Calculated properties

Crystal, Space group, System, Functional, Remark, Result
alpha-quartz SiO2, P3221, "Pd on Si's site, net spin 2 μB at charge 0 and 1 μB at charge -1, in a metastable form at charge -1", HSE06 + one-dimensional multiphonon theory, "the spin is unsure; a lower state was found; from an extrapolated curve; other routes probably dominate; such values missed their lab check badly, and real capture can be far faster", "hole capture cross section by direct multiphonon emission at room temperature for the defect in charge state -1 8.4e-21 cm²; hole capture cross section by direct multiphonon emission at 150 K for the defect in charge state -1 2.4e-21 cm²; hole capture cross section by direct multiphonon emission at 450 K for the defect in charge state -1 3.7e-20 cm²; nonradiative hole capture coefficient at room temperature, direct multiphonon emission, for a centre initially in charge state -1 4.8e-14 cm³/s; local Arrhenius activation energy of the cross-section for capturing a hole at charge -1, near 300 K 0.08 eV"
3C-SiC, F-43m, "vacancy of Si, net spin 2 μB at charge 0 and 3 μB at charge -1, in a metastable form at charge 0", DD-r²SCAN + one-dimensional multiphonon theory with HSE06 coupling, "may be a broken-symmetry spin state; other routes probably dominate; such values missed their lab check badly, and real capture can be far faster", hole capture cross section by direct multiphonon emission at room temperature for the defect in charge state -1 4.5e-22 cm²
wurtzite GaN, P63mc, "Ag on Ga's site, net spin 1 μB at charge -1 and 0 μB at charge -2, in a metastable form at charge -1", HSE06 + one-dimensional multiphonon theory, "the carrier changes its orbital on the way; from an extrapolated curve; other routes probably dominate; depends on where the coupling is taken; such values missed their lab check badly, and real capture can be far faster", "hole capture cross section by direct multiphonon emission at room temperature for the defect in charge state -2 4.1e-21 cm²; hole capture cross section by direct multiphonon emission at 150 K for the defect in charge state -2 1.7e-21 cm²; hole capture cross section by direct multiphonon emission at 450 K for the defect in charge state -2 2e-20 cm²; nonradiative hole capture coefficient at room temperature, direct multiphonon emission, for a centre initially in charge state -2 4.1e-14 cm³/s; local Arrhenius activation energy of the cross-section for capturing a hole at charge -2, near 300 K 0.07 eV"
monoclinic zirconium oxide, -, "Cr substitutional on Zr (CrZr), total magnetic moment 2 μB for q = 0 and 3 μB for q = -1", HSE06 + one-dimensional multiphonon theory, "such values missed their lab check badly, and real capture can be far faster", "direct nonradiative multiphonon electron capture cross section at room temperature, initial charge state 0 4e-24 cm²; direct nonradiative multiphonon electron capture cross section at T = 450 K, initial charge state 0 6.4e-23 cm²; electron capture coefficient Cn at room temperature by direct multiphonon capture, initial charge state 0 2.7e-17 cm³/s; Eσ for electron capture near 300 K, initial charge state q = 0 0.15 eV"
monoclinic hafnium dioxide, -, "Os substitutional on Hf (OsHf), total magnetic moment 2 μB for q = +2 and 3 μB for q = +1", r²SCAN + one-dimensional multiphonon theory with HSE06 coupling, "a lower electronic state was found; the carrier changes its orbital on the way; from an extrapolated curve; other routes probably dominate; such values missed their lab check badly, and real capture can be far faster", "direct nonradiative multiphonon electron capture cross section at room temperature, initial charge state +2 1.3e-24 cm²"
beta-trisilicon tetranitride, -, "Ti substitutional on Si (TiSi), total magnetic moment 0 μB for q = 0 and 1 μB for q = -1", HISS + one-dimensional multiphonon theory with HSE06 coupling, "such values missed their lab check badly, and real capture can be far faster", "direct nonradiative multiphonon electron capture cross section at room temperature, initial charge state 0 5.9e-21 cm²"
InGaZnO4 (indium gallium zinc oxide), "P2/m, no. 10", "O self-interstitial (O_i), no cation disorder, net spin moment per supercell 1 μB in charge state +1 and 0 μB in charge state 0", HSE06 + one-dimensional multiphonon theory, "from an extrapolated curve; other routes probably dominate; such values missed their lab check badly, and real capture can be far faster", "hole capture cross section by direct multiphonon emission at room temperature for the defect in charge state 0 6.5e-17 cm²; hole capture cross section by direct multiphonon emission at 150 K for the defect in charge state 0 5.6e-17 cm²; hole capture cross section by direct multiphonon emission at 450 K for the defect in charge state 0 6.8e-17 cm²; nonradiative hole capture coefficient at room temperature, direct multiphonon emission, for a centre initially in charge state 0 5.3e-10 cm³/s; local Arrhenius activation energy of the cross-section for capturing a hole at charge 0, near 300 K 0.01 eV"
diamond cubic elemental silicon, "Fd-3m, no. 227", "monovacancy adjacent to Se on a lattice site (VSi–SeSi), total magnetic moment 2 μB for q = 0 and 1 μB for q = -1", HISS + one-dimensional multiphonon theory with HSE06 coupling, "the spin is unsure; such values missed their lab check badly, and real capture can be far faster", "direct nonradiative multiphonon electron capture cross section at room temperature, initial charge state 0 6.7e-16 cm²"